Crystal; Space group; System; Functional; Result
B2NP; P-4m2; at 2 GPa; DFT-r2SCAN; "lattice constant a 2.894 Å; lattice constant c 4.125 Å; density 3.202 g/cm³; mean distance to the nearest neighbour 1.732 Å; shortest distance from B to its first shell of neighbours 1.683 Å; longest distance from B to its first shell of neighbours 1.882 Å"
BaPdSn2; R-3m; -; DFT-r2SCAN; "lattice constant a 4.577 Å; lattice constant c 19.02 Å; density 6.948 g/cm³; mean distance to the nearest neighbour 2.960 Å"